| compound | space group | system | functional | remark | result |
|---|---|---|---|---|---|
| monoclinic HfO2 | P21/c | Ca on Hf's site next to W on Hf's site, charge -1, spin 1/2, about C1 symmetry, nucleus: O with 1 W at 1.91 Å, 1 Hf at 2.03 Å and 1 Ca at 2.22 Å, 1.91 Å from the atom with the most spin | PBEsol on HSE06 geometries | - | isotropic ¹⁷O hyperfine coupling a 2.22 MHz; axial ¹⁷O hyperfine coupling b (A∥ = a + 2b) -4.02 MHz; net spin on the atom (in its Voronoi cell) 0.029 electrons |
| m-zirconium(IV) oxide | - | substitutional Rh impurity at the Zr site (RhZr), charge +2, spin 3/2, about C1 symmetry, nucleus: O with 1 Rh at 2.13 Å and 3 Zr at 2.20 to 2.50 Å, 2.13 Å from the atom with the most spin | DD-PBE0 on HSE06 geometries | a lower, rearranged state exists | isotropic ¹⁷O hyperfine coupling a -3.87 MHz; axial ¹⁷O hyperfine coupling b (A∥ = a + 2b) -2.21 MHz; quadrupole coupling eQVzz/h of ¹⁷O -4.43 MHz; net spin on the atom (in its Voronoi cell) 0.059 electrons |
| theta-aluminum(III) oxide | C2/m | complex formed by a substitutional Mg impurity at the Al site and a substitutional Mg impurity at the Al site (MgAl–MgAl), charge +1, spin 3/2, on the Al site with 4 O at a mean 1.77 Å and the Al site with 6 O at a mean 1.93 Å, about C1 symmetry, nucleus: O with 3 Al at 1.79 to 1.97 Å, 4.74 Å from the atom with the most spin | PBEsol on HSE06 geometries | - | isotropic ¹⁷O hyperfine coupling a -11.1 MHz; axial ¹⁷O hyperfine coupling b (A∥ = a + 2b) -14.3 MHz; quadrupole coupling eQVzz/h of ¹⁷O -1.46 MHz; net spin on the atom (in its Voronoi cell) 0.265 electrons |